r2SCAN with HSE06 band edges gives NiGe on ZnS(110) (remark: this method failed a lab check: a barrier's change between two contacts on one III–V crystal; this method failed a lab check: a barrier's change between two nitrides or other such compounds on Si or Ge) an n-type barrier height of 1.66 eV and a p-type barrier height of 1.70 eV. r2SCAN+rVV10 with HSE06 band edges predicts that Cu(111)/Nb2O5(111) (B-type pentoxide structure) has an n-type barrier height of 0.49 eV. r2SCAN+rVV10 with HSE06 band edges gives a film of cubic RuAl(100) on orthorhombic perovskite NaMgF3(001) (remark: this method failed a lab check: a barrier's change between two metals on one substrate) an n-type barrier height of 3.06 eV and a p-type barrier height of 6.55 eV. r2SCAN+rVV10 with HSE06 band edges predicts that Rh(001)/CaTiO3(100) (orthorhombic perovskite structure) has an n-type barrier height of 0.47 eV. r2SCAN with hybrid band edges predicts that amorphous Be0.8La0.2O1.1 on top of GaN (remark: a learned potential made the glass; this method failed a lab check: barrier for electrons) has an electron injection barrier of 2.458 eV. r2SCAN+rVV10 with HSE06 band edges predicts that a TaSe2 contact to 1L-HfS2 (remark: this method failed a lab check: a barrier's change between two contacts, against spectra) has an n-type barrier height of 0.727 eV and a p-type barrier height of 1.327 eV. r2SCAN with hybrid band edges predicts that amorphous Hf0.9Si0.1O2 on top of 1L-MoSe2 (remark: a learned potential made the glass; this method failed its lab check) has an electron injection barrier of 2.058 eV and a hole injection barrier of 2.623 eV. r2SCAN with HSE06 band edges gives NbO on c-BN(001) (remark: this method failed its lab check) an n-type barrier height of 4.42 eV and a p-type barrier height of 1.36 eV.